Ta2PdS4TeSe [Cm, No. 8] was studied in PET-MAD-S 1.6 (machine-learned potential) (remark: doubtful: it includes the strain energy of another functional's geometry), where its excess enthalpy over a mechanical mixture of Cm PdTa2S4Se2 and Cm PdTa2S4Te2 equals 1.315 meV per atom.